DFT results

Within r2SCAN+U+rVV10, KScVCl6 (P-31c) is found to have a TC of 0.89 K, a mean-field ordering temperature of 1.8 K, a Curie–Weiss temperature of 1.8 K and a width of the magnon spectrum of 0.47 meV.
Sr6Pt2In (Immm) was studied in r²SCAN, where its formation energy equals -0.59 eV per atom.
Hf2PdPt3 (Pmc21) was studied in r²SCAN, where its CIE L* equals 76, its CIE 1976 a* coordinate equals 3, its b* (CIELAB color) equals 7 and its chroma C* equals 7.
RbNiRhCl6 (P312) was studied in r2SCAN+U+rVV10, where its main component Vzz of the EFG tensor at Rb equals -4.84 ×10²¹ V/m², its EFG asymmetry parameter η at the Rb site equals 0.00, its abs(CQ) for Rb equals 15.6 MHz, its highest Rb NQR frequency equals 7.81 MHz, its main component Vzz of the EFG tensor at Ni equals 0.55 ×10²¹ V/m² and its EFG asymmetry parameter η at the Ni site equals 0.00.
Within r²SCAN, Th2CuSi3 (P-6m2) is found to have a ⟨ε2^inter⟩ (800–2500 nm) of 35.
Within r²SCAN, Ca3Al2Ge2 (Immm) is found to have a fraction of daylight transmitted by a 10-nm-thick film of 26 %, a width of the photon-energy range with hyperbolic dispersion of 0.36 eV and a ⟨ε2^inter⟩ (800–2500 nm) of 8.2.
NpRh3H (Pm-3m) was studied in r²SCAN, where its main component Vzz of the EFG tensor at Rh equals -3.75 ×10²¹ V/m², its EFG asymmetry parameter η at the Rh site equals 0.00 and its main component Vzz of the EFG tensor at H equals -0.02 ×10²¹ V/m².
Within r²SCAN, Ti3Fe4As4 (Pm) is found to have a 3d-projected electron count per Ti site in the occupied bands of 3.0, a band center ε_3d − EF of occupied Ti states of -2.29 eV, a 3d-projected electron count per Fe site in the occupied bands of 6.8, a band center ε_3d − EF of occupied Fe states of -2.87 eV, a 4s-projected electron count per As site in the occupied bands of 1.6 and a band center ε_4s − EF of occupied As states of -12.27 eV.
Within r²SCAN, Sc3Ru3Sn2Si (P-62m) is found to have an absorption cross section per particle volume (C_abs/V) for a small sphere immersed in water, 400 to 700 nm of 11 μm²/μm³ and an absorption cross section per particle volume (C_abs/V) for a small sphere immersed in water, 700 to 1350 nm of 2.7 μm²/μm³.
Within r2SCAN+U, Ra3Fe2O8 (R-3m) is found to have a first-neighbor distance r(Fe–O) of 1.71 Å and a first-neighbor distance r(Ra–O) of 2.69 Å.
Within r²SCAN, Heusler Cu2ZrAl is found to have a mean Bader atomic volume of copper of 17.2 Å^3, a mean Bader atomic volume of zirconium of 13.8 Å^3 and a mean Bader atomic volume of aluminum of 11.5 Å^3.
Within r2SCAN+rVV10, Cs4AgI3 (Cmmm) is found to have a mean Bader atomic volume of cesium of 43.3 Å^3, a mean Bader atomic volume of silver of 59.0 Å^3 and a mean Bader atomic volume of iodine of 64.2 Å^3.
Na2MgGeSe4 (I-42m) was studied in r²SCAN, where its ab-plane effective electron mass equals 0.49 m_e and its c-axis electron effective mass equals 0.52 m_e.
In experiments on ScMnSi (P-62m), the density is 4.44 g/cm³ (Fe2P type, X-ray density, X-ray diffraction). Within r²SCAN, ScMnSi (P-62m) is found to have a shear modulus of 74.5 GPa, a modulus of elasticity of 178 GPa, a Poisson's ratio ν of 0.20, a crystal density of 4.30 g/cm³, a K of 97.2 GPa and a universal anisotropy index A^U of 0.30.
CuSc5S8 (F-43m) was studied in r2SCAN shifted to the HSE06 gap, where its n(0) equals 2.58, its ε∞ equals 6.67, its refractive index n (λ = 589 nm) equals 2.90, its direct absorption edge (α = 1 μm⁻¹) equals 2.17 eV, its calculated blueshift of the absorption onset from the bandgap equals 0.07 eV and its direct absorption edge (α = 10 μm⁻¹) equals 3.13 eV.
Zr5In3Se (P63/mcm) was studied in r²SCAN, where its ε2^inter(0.5 eV) equals 48, its ε2^inter(0.75 eV) equals 36, its ε2^inter(1 eV) equals 24, its ε2^inter(1.25 eV) equals 25, its ε2^inter(1.5 eV) equals 26 and its ε2^inter(2 eV) equals 17.
Ba3Ni2Sb4 (C2/m) was studied in r2SCAN+rVV10, where its 5p-projected electron count per Sb site in the occupied bands equals 4.2 and its band center ε_5p − EF of occupied Sb states equals -2.48 eV.
Bi2GaSe4Cl (C2/m) was studied in r2SCAN+rVV10, where its electron effective mass equals 0.27 m_e.
Zr2Se3 (C2/c) was studied in r²SCAN, where its ħω_p (intraband, unscreened) equals 3.99 eV, its smallest principal Drude plasma energy ħω_p equals 2.42 eV, its lowest plasmon excitation energy equals 19.20 eV, its percentage of solar radiation absorbed by an opaque slab equals 53 %, its fraction of daylight transmitted by a 10-nm-thick film equals 64 % and its width of the photon-energy range with hyperbolic dispersion equals 0.33 eV.
Within r2SCAN + SOC, Ca3Si2As4 (C2/c) is found to have a spin splitting ΔEVB of 0.00 meV, a linear spin-splitting coefficient for holes of 0.00 eV Å, an energy separation of the spin-split conduction bands of 0.00 meV and a spin-splitting parameter α of the conduction band of 0.00 eV Å.
CsCoScSe3 (Cmcm) was studied in r2SCAN+rVV10 shifted to the HSE06 gap, where its calculated blueshift of the absorption onset from the bandgap equals 0.01 eV, its direct absorption edge (α = 10 μm⁻¹) equals 2.44 eV, its α at 589 nm (direct transitions only) equals 0.00 per μm and its limiting efficiency of a 0.5-micrometre-thick solar cell based on the direct absorption spectrum equals 20.1 %.
Within r²SCAN, Sr2Mg2Al15 (R-3m) is found to have an ε2^inter(3 eV) of 11 and an ε2^inter(5 eV) of 2.6.
RbFeCrS3 (P21/m) was studied in r²SCAN, where its magnetic moment at the Fe site equals 3.20 μ_B and its magnetic moment at the Cr site equals -2.70 μ_B.
GaGeSe3 (P-31m) was studied in r2SCAN+rVV10, where its abs(CQ) for Ge equals 33.9 MHz, its highest Ge NQR frequency equals 5.65 MHz, its main component Vzz of the EFG tensor at Se equals 24.2 ×10²¹ V/m² and its EFG asymmetry parameter η at the Se site equals 0.26.